Simulation summary

Formula & Symmetry & Theory & Remark & Formation energy [eV atom⁻¹] \\
\hline
rhombohedral Al5Ti & R-3c & HSE06 hybrid DFT & doubtful: it includes the strain energy of another functional's geometry & -0.22 \\
rhombohedral Ga2In3AsSb4 & R3m & PET-MAD-S 1.6 (machine-learned potential) & - & -0.25 \\
orthorhombic TiZr2HfN4 & Pmmm & GAM & - & -1.01 \\
orthorhombic GaNi4Hf & Cmmm & SevenNet-0 (machine-learned potential) & - & -0.41 \\
tetragonal Zr2N & P42/mnm & RPA@r²SCAN & doubtful: it includes the strain energy of another functional's geometry & -1.30 \\
Hg2GeSnBi4 & I-4 & HSE06 hybrid DFT & - & 0.13 \\
cubic RhV & Pm-3m & RPA@PBEsol & doubtful: it includes the strain energy of another functional's geometry & -0.24 \\
orthorhombic Y3SbTe2 & Immm & BEEF-vdW & doubtful: it includes the strain energy of another functional's geometry & -1.26 \\